crystal	symmetry	case	theory	remark	result
CaIrPtSi2	P4/nmm, tetragonal	Si_i×, 30 atoms per supercell	BLYP	-	mean density of states in a window of roughly ±0.4 eV centred on E_F 0.321 states/eV per atom
RuCu5	C2/m, monoclinic	(100)-oriented surface, 15.4 Å thick film	r²SCAN+SOC	-	mean density of states in a window of roughly ±0.2 eV centred on E_F 0.518 states/eV per atom
RhPd3As8	R-3, rhombohedral	In_Pd, 1 out of 6	HSE06	-	mean density of states in a window of roughly ±0.4 eV centred on E_F 0.259 states/eV per atom
NaCuF3	Pnma	(100) surface, 5.6 Å film	r2SCAN	doubtful: two programs disagree under PBEsol	magnetization M 0.20 μ_B/atom
LuFe2	P63/mmc, hexagonal	H_i×, Fe-rich limit, 36-atom supercell	PBEsol	-	ΔE_f -0.30 eV
CsNaHgTe2	I-4m2, tetragonal	(100)-oriented surface, 11.9 Å thick film	HISS+SOC	-	E_vac − E_VBM 4.68 eV
HfCrPt6	P4/mmm, tetragonal	-	LDA	-	mean density of states in a window of roughly ±0.4 eV centred on E_F 0.868 states/eV per atom; near-E_F spin polarization 56.00 %; largest single-site spin moment (m_max) 2.772 μ_B
Cd2HgZnS4	P1, triclinic	F_i×, 32-atom supercell, referenced to the pure elements	r2SCAN	-	ΔE_f -1.57 eV
In2MnZr2S6	C2/m, monoclinic	-	r²SCAN+rVV10	not the ground state	directionally averaged hole effective mass (harmonic mean) 0.361 m0; largest single-site spin moment (m_max) 4.457 μ_B
Cs2GeI4	I4/mmm, tetragonal	Va_I× (next to 1 Ge), 35-atom supercell, referenced to the pure elements	PBEsol	doubtful	ΔE_f 2.12 eV
IrZn2Ge	P63/mmc, hexagonal	-	r²SCAN+rVV10	doubtful: it includes the strain energy of another functional's geometry	heat of formation -0.28 eV atom⁻¹
GaAlP2	P2/m, monoclinic	(001)-oriented surface, 6.5 Å thick film	r2SCAN	-	electron affinity (EA) 3.13 eV
Fe3GaSn2	P6/mmm	-	r²SCAN+rVV10	-	largest single-site spin moment (m_max) 2.523 μ_B
ScIn6GaN8	Pm, monoclinic	In_i×, 32-atom supercell, referenced to the pure elements	LDA	doubtful: it includes the strain energy of another functional's geometry	ΔE_f 5.69 eV
A15 Nb3Pt	Pm-3n, cubic	-	SOGGA	-	mean density of states in a window of roughly ±0.4 eV centred on E_F 1.105 states/eV per atom
Sc2MnFeCGe2	Cm	(010) surface, 9.2 Å film	BLYP	-	magnetization M 0.26 μ_B/atom
ZrSn2S5Se	Cm, monoclinic	-	HISS	doubtful	directionally averaged hole effective mass (harmonic mean) 0.428 m0
Nb4AlC2P	P-6m2	-	SevenNet-0 (machine-learned potential)	-	bulk modulus K 166 GPa
Cd3AsI3	Pm	Zn substituting for Cd (site 3 of 3), 1 in 12	DD-r²SCANH	-	computed largest energy gap near the Fermi level 2.442 eV; computed HOMO-LUMO energy gap ΔE_HL 2.442 eV
Y2IrPdC	P4/mmm, tetragonal	-	HSE06	-	mean density of states in a window of roughly ±0.4 eV centred on E_F 0.330 states/eV per atom
Ca3TaN3	Cmcm	(001) surface, 10.2 Å film	N12	-	computed minimum direct band gap 0.654 eV
Zn6S4SeTe	Cm, monoclinic	Va_Zn× (site 2 of 6), 36-atom supercell, referenced to the pure elements	HSE06	-	ΔE_f 2.62 eV
Mo2SSe2Te	Cm, monoclinic	2D form, number of layers: 4	r²SCAN+D3(BJ)	doubtful	E_vac − E_VBM 4.79 eV
BaCaGe	Pnma, orthorhombic	Mg_Ca, 1 out of 8	r2SCAN	-	cell length a 8.543 Å; b lattice parameter 5.048 Å; cell parameter along the c axis 9.119 Å; average distance from the dopant site to its 4 nearest neighbors 3.033 Å; ΔV_atom/V_atom -1.685 %